Relaxed structures from a DFT study of Mo((CH3)3CN)2 adsorbed on Si-terminated Mo5Si3(110)

They can include metastable forms and reference structures, such as a clean host or a free molecule. Learned potentials proposed many of the starting structures, and made any amorphous part.

A slab (C8H18Mo51N2Si40), relaxed in rev-vdW-DF2 with the first 35 atoms held:
119
Lattice="14.0363 0 0 -6.6495 11.9353 0 0 0 25" pbc="T T F"
Si 1.071 0.597 6
Si 3.213 1.79 6
Si 5.356 2.984 6
Si 7.498 4.177 6
Si 9.64 5.371 6
Si -2.254 6.564 6
Si -0.111 7.758 6
Si 2.031 8.951 6
Si 4.173 10.145 6
Si 6.316 11.339 6
Mo 5.286 0.589 7.01
Mo 10.893 0.604 7.01
Mo 1.141 2.991 7.01
Mo 9.571 2.977 7.01
Mo -0.181 5.364 7.01
Mo 5.425 5.378 7.01
Mo -4.326 7.765 7.01
Mo 4.104 7.751 7.01
Mo -5.648 10.138 7.01
Mo -0.042 10.152 7.01
Si 8.089 0.597 7.129
Si -1.662 2.984 7.129
Si 2.622 5.371 7.129
Si 6.907 7.758 7.129
Si -2.845 10.145 7.129
Mo 2.634 0.311 8.058
Mo -0.491 0.882 8.058
Mo 6.918 2.699 8.058
Mo 3.793 3.269 8.058
Mo -2.833 5.086 8.058
Mo 8.078 5.656 8.058
Mo 1.451 7.473 8.058
Mo -1.674 8.043 8.058
Mo 5.736 9.86 8.058
Mo 2.611 10.43 8.058
Mo 7.037 0.007 9.428
Mo 9.142 1.176 9.426
Si 4.842 1.377 9.373
Si 1.58 2.194 9.433
Mo 11.31 2.391 9.415
Mo -0.612 3.573 9.45
Si 9.123 3.788 9.383
Si 5.875 4.583 9.414
Mo 1.535 4.763 9.376
Mo 3.706 5.978 9.38
Si -0.616 6.165 9.412
Si -3.873 6.968 9.38
Mo 5.854 7.176 9.448
Mo 7.967 8.355 9.42
Si 3.656 8.556 9.403
Si 0.409 9.351 9.379
Mo -3.897 9.565 9.43
Mo -1.785 10.724 9.429
Si 7.932 10.953 9.391
Si 4.692 11.728 9.386
Mo 2.641 0.297 10.742
Mo 6.937 2.683 10.725
Mo 3.812 3.226 10.729
Mo -2.812 5.073 10.723
Mo 8.031 5.682 10.736
Mo 1.439 7.492 10.722
Mo -1.679 8.043 10.735
Mo 5.727 9.825 10.747
Mo 2.616 10.436 10.741
Mo -0.475 0.947 10.757
Si 2.664 5.273 11.508
Mo 5.304 0.565 11.74
Mo 10.891 0.612 11.731
Mo 9.57 2.97 11.73
Mo 9.704 7.769 11.731
Mo -5.642 10.142 11.739
Si 8.089 0.588 11.833
Si 12.325 2.974 11.781
Si 6.939 7.785 11.8
Si -2.837 10.141 11.832
Mo -0.034 10.139 11.751
Mo -0.161 5.334 11.932
Mo 5.376 5.39 11.919
Mo 4.122 7.732 11.88
Mo 1.158 3.063 12.011
Si 5.373 2.941 12.744
Si 9.636 5.363 12.745
Si 1.073 0.584 12.784
Si 3.25 1.767 12.775
Si 7.512 4.171 12.764
Si -2.287 6.573 12.767
Si -0.094 7.798 12.829
Si 1.999 8.937 12.828
Si 4.168 10.18 12.792
Si 6.32 11.343 12.751
Mo 1.969 6.325 13.44
N 4.194 6.363 13.485
N 0.774 4.54 13.659
H -0.712 2.272 14.425
H -1.831 3.672 14.404
H 6.718 7.017 14.559
H 5.656 8.451 14.669
C -0.981 3.211 14.931
C 4.624 6.536 14.919
C 0.211 4.169 15.011
H 5.892 4.776 15.132
C 5.845 7.445 15.075
H -1.11 5.899 15.249
H 1.701 2.6 15.297
H 4.159 4.433 15.313
H 3.208 8.166 15.367
C 4.948 5.166 15.534
H 2.522 6.497 15.61
C 3.437 7.143 15.689
C 1.333 3.497 15.816
C -0.263 5.423 15.764
H -1.319 2.96 15.949
H 0.534 6.177 15.867
H 2.18 4.183 15.96
H 6.1 7.542 16.143
H 5.052 5.257 16.626
H 0.963 3.2 16.809
H -0.586 5.144 16.779
H 3.638 7.154 16.772

A slab (C8H18Mo51N2Si40), relaxed in rev-vdW-DF2 with the first 35 atoms held:
119
Lattice="14.0363 0 0 -6.6495 11.9353 0 0 0 25" pbc="T T F"
Si 1.071 0.597 6
Si 3.213 1.79 6
Si 5.356 2.984 6
Si 7.498 4.177 6
Si 9.64 5.371 6
Si -2.254 6.564 6
Si -0.111 7.758 6
Si 2.031 8.951 6
Si 4.173 10.145 6
Si 6.316 11.339 6
Mo 5.286 0.589 7.01
Mo 10.893 0.604 7.01
Mo 1.141 2.991 7.01
Mo 9.571 2.977 7.01
Mo -0.181 5.364 7.01
Mo 5.425 5.378 7.01
Mo -4.326 7.765 7.01
Mo 4.104 7.751 7.01
Mo -5.648 10.138 7.01
Mo -0.042 10.152 7.01
Si 8.089 0.597 7.129
Si -1.662 2.984 7.129
Si 2.622 5.371 7.129
Si 6.907 7.758 7.129
Si -2.845 10.145 7.129
Mo 2.634 0.311 8.058
Mo -0.491 0.882 8.058
Mo 6.918 2.699 8.058
Mo 3.793 3.269 8.058
Mo -2.833 5.086 8.058
Mo 8.078 5.656 8.058
Mo 1.451 7.473 8.058
Mo -1.674 8.043 8.058
Mo 5.736 9.86 8.058
Mo 2.611 10.43 8.058
Mo 7.039 0.002 9.425
Mo 9.145 1.172 9.427
Si 4.844 1.38 9.374
Si 1.584 2.2 9.428
Mo 11.319 2.395 9.41
Mo -0.601 3.581 9.45
Si 9.128 3.777 9.374
Si 5.877 4.573 9.37
Mo 3.697 5.968 9.382
Si -0.62 6.166 9.399
Si -3.873 6.964 9.376
Mo 5.866 7.18 9.422
Mo 7.968 8.353 9.423
Si 3.659 8.554 9.376
Si 0.406 9.336 9.382
Mo -3.897 9.57 9.43
Mo -1.787 10.726 9.426
Si -6.096 10.956 9.39
Si 4.692 11.734 9.383
Mo 1.563 4.777 9.464
Mo 2.643 0.309 10.738
Mo -0.468 0.954 10.748
Mo 6.945 2.665 10.718
Mo 3.793 3.241 10.719
Mo -2.804 5.077 10.74
Mo 8.075 5.681 10.728
Mo 1.431 7.432 10.727
Mo -1.692 8.04 10.726
Mo 5.746 9.84 10.738
Mo 2.596 10.426 10.729
Mo 5.306 0.582 11.738
Mo 10.892 0.583 11.733
Mo 9.574 2.963 11.718
Si 2.884 5.368 11.697
Mo 5.523 5.363 11.717
Mo 4.132 7.757 11.712
Mo 9.682 7.784 11.721
Mo -0.038 10.146 11.737
Mo -5.645 10.154 11.743
Si 8.094 0.582 11.838
Si 12.305 2.955 11.771
Si 6.907 7.759 11.838
Si -2.839 10.155 11.829
Mo -0.269 5.379 11.912
Mo 1.144 3.13 11.996
Si 9.635 5.359 12.748
Si 1.073 0.625 12.767
Si 3.247 1.797 12.768
Si 5.377 2.981 12.753
Si 7.532 4.139 12.771
Si -2.34 6.61 12.788
Si -0.15 7.833 12.813
Si 2.002 8.886 12.819
Si 4.158 10.145 12.773
Si 6.326 11.354 12.759
N 0.648 4.507 13.591
Mo 1.857 6.323 13.639
H -0.866 2.27 14.38
H -1.943 3.704 14.413
C -1.09 3.211 14.905
H 5.193 7.976 14.943
C 0.131 4.131 14.965
N 2.967 6.427 15.003
H 5.471 5.479 15.135
H 1.487 2.446 15.247
H -1.126 5.901 15.254
C 1.256 3.409 15.724
H 2.17 4.019 15.736
C -0.278 5.395 15.738
H 0.555 6.116 15.829
H 3.902 8.817 15.841
H -1.4 2.953 15.93
C 4.621 7.986 15.883
C 4.914 5.495 16.083
C 3.896 6.648 16.085
H 4.413 4.523 16.205
H 5.318 8.161 16.716
H 0.943 3.215 16.761
H -0.577 5.121 16.762
H 5.63 5.628 16.908
C 3.1 6.669 17.403
H 2.358 7.48 17.39
H 2.576 5.715 17.558
H 3.784 6.833 18.248

A slab (C8H18Mo51N2Si40), relaxed in rev-vdW-DF2 with the first 35 atoms held:
119
Lattice="14.0363 0 0 -6.6495 11.9353 0 0 0 25" pbc="T T F"
Si 1.071 0.597 6
Si 3.213 1.79 6
Si 5.356 2.984 6
Si 7.498 4.177 6
Si 9.64 5.371 6
Si -2.254 6.564 6
Si -0.111 7.758 6
Si 2.031 8.951 6
Si 4.173 10.145 6
Si 6.316 11.339 6
Mo 5.286 0.589 7.01
Mo 10.893 0.604 7.01
Mo 1.141 2.991 7.01
Mo 9.571 2.977 7.01
Mo -0.181 5.364 7.01
Mo 5.425 5.378 7.01
Mo -4.326 7.765 7.01
Mo 4.104 7.751 7.01
Mo -5.648 10.138 7.01
Mo -0.042 10.152 7.01
Si 8.089 0.597 7.129
Si -1.662 2.984 7.129
Si 2.622 5.371 7.129
Si 6.907 7.758 7.129
Si -2.845 10.145 7.129
Mo 2.634 0.311 8.058
Mo -0.491 0.882 8.058
Mo 6.918 2.699 8.058
Mo 3.793 3.269 8.058
Mo -2.833 5.086 8.058
Mo 8.078 5.656 8.058
Mo 1.451 7.473 8.058
Mo -1.674 8.043 8.058
Mo 5.736 9.86 8.058
Mo 2.611 10.43 8.058
Mo 7.04 0.003 9.433
Mo 9.144 1.174 9.424
Si 4.845 1.382 9.373
Si 1.588 2.209 9.422
Mo 11.312 2.403 9.4
Mo -0.605 3.582 9.436
Si 9.128 3.784 9.375
Si 5.883 4.575 9.373
Mo 1.554 4.79 9.433
Mo 3.708 5.973 9.364
Si -0.614 6.176 9.41
Si -3.865 6.973 9.375
Mo 5.868 7.185 9.425
Mo 7.971 8.35 9.427
Si 3.653 8.533 9.428
Si 0.394 9.341 9.392
Mo -3.899 9.571 9.428
Mo -1.79 10.73 9.426
Si -6.099 10.953 9.387
Si 4.697 11.735 9.377
Mo 2.641 0.308 10.732
Mo -0.468 0.954 10.737
Mo 6.942 2.669 10.723
Mo 3.805 3.235 10.721
Mo -2.834 5.091 10.737
Mo 8.059 5.688 10.724
Mo -1.693 8.047 10.742
Mo 5.75 9.822 10.725
Mo 1.414 7.475 10.755
Mo 2.595 10.438 10.753
Si 2.832 5.357 11.603
Mo 5.304 0.578 11.743
Mo 10.907 0.648 11.699
Mo 9.553 2.989 11.726
Mo 5.478 5.381 11.725
Mo 9.675 7.784 11.726
Mo -5.643 10.146 11.738
Si 8.093 0.6 11.838
Si 12.295 2.968 11.752
Si 6.887 7.753 11.849
Si -2.853 10.147 11.832
Mo -0.069 10.171 11.762
Mo -0.299 5.31 11.887
Mo 4.081 7.736 11.887
Mo 1.148 3.104 11.981
Si 4.208 10.246 12.691
Si 6.338 11.364 12.734
Si 1.078 0.618 12.762
Si 3.246 1.787 12.766
Si 5.373 2.99 12.76
Si 7.506 4.167 12.768
Si 9.614 5.376 12.758
Si -2.338 6.606 12.807
Si -0.168 7.789 12.82
Si 1.944 9.039 12.866
Mo 1.687 6.222 13.434
N 0.631 4.419 13.607
N 2.828 7.917 13.921
H -0.951 2.22 14.402
H -1.967 3.696 14.442
H 5.425 8.378 14.806
C -1.133 3.168 14.93
C 0.125 4.037 14.971
H 4.428 6.08 15.087
H 1.41 2.294 15.237
H -1.052 5.857 15.276
C 3.343 7.962 15.324
H 4.5 9.824 15.306
C 4.646 8.749 15.49
H 2.726 5.862 15.61
C 1.234 3.27 15.71
H 2.187 3.82 15.698
C -0.214 5.321 15.745
C 3.628 6.503 15.715
H 0.65 6.013 15.792
H 2.082 9.628 15.926
H -1.444 2.925 15.959
H 1.305 8.043 16.132
C 2.261 8.581 16.219
H 5.006 8.632 16.524
H 0.943 3.101 16.757
H -0.482 5.085 16.787
H 3.926 6.421 16.771
H 2.575 8.568 17.273

A slab (C8H18Mo51N2Si40), relaxed in rev-vdW-DF2 with the first 35 atoms held:
119
Lattice="14.0363 0 0 -6.6495 11.9353 0 0 0 25" pbc="T T F"
Si 1.071 0.597 6
Si 3.213 1.79 6
Si 5.356 2.984 6
Si 7.498 4.177 6
Si 9.64 5.371 6
Si -2.254 6.564 6
Si -0.111 7.758 6
Si 2.031 8.951 6
Si 4.173 10.145 6
Si 6.316 11.339 6
Mo 5.286 0.589 7.01
Mo 10.893 0.604 7.01
Mo 1.141 2.991 7.01
Mo 9.571 2.977 7.01
Mo -0.181 5.364 7.01
Mo 5.425 5.378 7.01
Mo -4.326 7.765 7.01
Mo 4.104 7.751 7.01
Mo -5.648 10.138 7.01
Mo -0.042 10.152 7.01
Si 8.089 0.597 7.129
Si -1.662 2.984 7.129
Si 2.622 5.371 7.129
Si 6.907 7.758 7.129
Si -2.845 10.145 7.129
Mo 2.634 0.311 8.058
Mo -0.491 0.882 8.058
Mo 6.918 2.699 8.058
Mo 3.793 3.269 8.058
Mo -2.833 5.086 8.058
Mo 8.078 5.656 8.058
Mo 1.451 7.473 8.058
Mo -1.674 8.043 8.058
Mo 5.736 9.86 8.058
Mo 2.611 10.43 8.058
Mo 7.029 0 9.427
Mo 9.134 1.175 9.439
Si 4.833 1.389 9.378
Si 1.582 2.177 9.398
Mo 11.292 2.382 9.383
Mo -0.591 3.568 9.422
Si 9.118 3.787 9.369
Si 5.867 4.575 9.376
Mo 1.565 4.771 9.446
Mo 3.681 5.954 9.417
Si -0.622 6.152 9.417
Si -3.881 6.972 9.373
Mo 5.847 7.184 9.428
Mo 7.962 8.354 9.424
Si 3.65 8.561 9.383
Si 0.424 9.342 9.39
Mo -3.894 9.562 9.423
Mo -1.787 10.722 9.425
Si -6.085 10.952 9.372
Si 4.688 11.768 9.44
Mo 2.653 0.305 10.732
Mo -0.475 0.86 10.746
Mo 6.929 2.678 10.73
Mo 3.755 3.27 10.741
Mo -2.844 5.108 10.737
Mo 8.045 5.7 10.713
Mo 1.445 7.415 10.742
Mo -1.671 8.05 10.726
Mo 5.755 9.854 10.71
Mo 2.632 10.473 10.749
Si 12.234 3.003 11.595
Mo 5.31 0.582 11.728
Mo 9.479 3.014 11.727
Mo 5.416 5.375 11.724
Mo 4.105 7.738 11.725
Mo -4.325 7.762 11.737
Mo -5.606 10.118 11.723
Mo -0.036 10.139 11.74
Si 8.078 0.586 11.831
Si 2.658 5.379 11.794
Si 6.903 7.768 11.84
Si -2.828 10.141 11.831
Mo 1.177 2.992 11.877
Mo -0.191 5.271 11.929
Mo 10.852 0.714 12.054
Si 1.116 0.513 12.823
Si 3.263 1.754 12.796
Si 5.353 2.985 12.755
Si 7.46 4.226 12.76
Si 9.614 5.386 12.765
Si -2.277 6.581 12.756
Si -0.107 7.75 12.765
Si 2.04 8.944 12.752
Si 4.222 10.094 12.755
Si 6.422 11.229 12.836
Mo 12.946 1.787 13.497
N 0.088 3.726 13.481
N 11.14 1.301 14.032
H 8.632 2.221 14.612
H 2.568 4.354 14.631
H 1.571 5.838 14.572
H 2.287 11.648 14.579
C 0.429 4.011 14.915
C 1.693 4.862 15.066
H -0.862 5.752 15.16
C 10.401 1.162 15.31
H 1.552 2.156 15.27
H 9.877 3.285 15.318
C 9.384 2.306 15.412
H -1.701 4.202 15.384
H 3.703 10.912 15.385
C 3.004 11.762 15.405
H -0.213 1.972 15.562
C 0.656 2.671 15.64
C -0.756 4.739 15.571
H 1.893 5.045 16.134
H 12.17 0.487 16.399
H 8.861 2.262 16.381
H 2.445 11.722 16.353
C 11.388 1.259 16.483
H 11.86 2.251 16.524
H 0.76 2.836 16.724
H -0.605 4.82 16.658
H 10.857 1.104 17.434
